Calculated properties

Q: What does HSE give for an N vacancy near the interface of a SiO2 layer on the polar faces of GaN (0.7 Å into the GaN from interface 2, the N face, (000-1), of GaN against SiO2, at a site bonded to 3 Ga + 1 Si) (remark: one site in one model; a metastable level; this method missed its lab check; includes rebonding)?
A: The vertical CTL from q = 0 to q = -1 with respect to the GaN VBM is 3.75 eV, the E_rel (q: 0 → -1, after the vertical transition) is 0.90 eV, the vertical CTL from q = -1 to q = 0 with respect to the GaN VBM is 1.86 eV, the E_rel (q: -1 → 0, after the vertical transition) is 0.99 eV and the ΔQ = (Σ mi ΔR_i²)^½ between charge states 0 and -1 is 5.1 amu^½ Å.

Q: What does HSE give for an N vacancy near the pseudomorphic Al0.5Ga0.5N/GaN(0001) interface (3.6 Å into the GaN from interface 2, the N face, (000-1), of GaN against Al0.5Ga0.5N, at a site bonded to 4 Ga) (remark: one site in one model; a metastable level; this method missed its lab check)?
A: The vertical CTL from q = +3 to q = +2 with respect to the GaN VBM is 1.51 eV, the E_rel (q: +3 → +2, after the vertical transition) is 0.97 eV, the vertical CTL from q = +2 to q = +3 with respect to the GaN VBM is -0.35 eV, the E_rel (q: +2 → +3, after the vertical transition) is 0.90 eV and the ΔQ = (Σ mi ΔR_i²)^½ between charge states +3 and +2 is 4.0 amu^½ Å.